Calculations on Co(tmeda)Cl$_2$* + SiH$_3$* → Co(tmeda)Cl* + SiH$_3$Cl* on CoSi$_2$(110) (Co/Si-terminated) (tmeda: tetramethylethylenediamine) with RPBE//rev-vdW-DF2 (remark: this method puts whole depositions too far uphill) yield a reaction energy (each species adsorbed separately) of -0.09 eV. Calculations on the reaction SiH4(g) + Cl* → SiH3* + HCl(g) (exchange with a surface group; the two bonds swap partners) at a surface Si atom on Si(111) with chlorine termination (1.15 nm² cell) with HSE06-D3(BJ)//r2SCAN+rVV10 (remark: its k-points omit Γ, so the gap may be too wide) yield a lowest unoccupied level of the slab (after the step, with any gaseous product gone, relative to vacuum) of -4.53 eV.